Formula & Symmetry & experiment & Theory & B_0 [GPa] \\
\hline
GeS2 & P42/nmc & GeS2 (amorphous): bulk modulus = 13.5 GPa & r²SCAN+rVV10 & 35 \\
In₉Rh₄Sc₁₁ & Cmmm, no. 65 & - & r²SCAN+rVV10 & 90 \\
TiSc₃N₄ & Pm3̄m, no. 221 & - & r²SCAN & 232 \\
Pb₂Pd₃Sb & P6₃/mmc, no. 194 & - & r²SCAN+rVV10 & 108 \\
SnPtTe & Pca2₁, no. 29 & - & r²SCAN+rVV10 & 112 \\
RuGdO₄ & C2/c, no. 15 & - & r²SCAN & 164 \\
Sc2SeS & R3m & - & r²SCAN & 97 \\
Au₄Cs₃ & Immm, no. 71 & - & r²SCAN & 20 \\
rhombohedral perovskite AlPrO₃ & - & - & r²SCAN & 206 \\
Ni3S4 & Fd-3m & - & r²SCAN & 101 \\
ZnCaOS & P6₃mc, no. 186 & - & r²SCAN & 78 \\
Ga₂Zn₂Pr & I4/mmm, no. 139 & - & r²SCAN & 83 \\
NiCoMg & Amm2, no. 38 & - & r²SCAN & 127 \\
RbAgSn & I4/mmm & - & r²SCAN & 22 \\
Zn₃Mn₃As₄O₁₆ & P2₁/c, no. 14 & - & r²SCAN+U & 62 \\
Au₆PtBa₁₂ & R3̄, no. 148 & - & r²SCAN & 21 \\